Simulation summary

With HISS, we obtain for H_i near the Al2O3/GaAs(001) interface with As termination (3.5 Å into the amorphous Al2O3 from interface 2, the lower As-terminated (001) face of GaAs against Al2O3, bonded to 1 O at charge +1, bonded to 1 Al at charge -1) (remark: one site in one model; shallow levels aren't counted) a stable charge state for EF from EV to EC in GaAs of -1 e.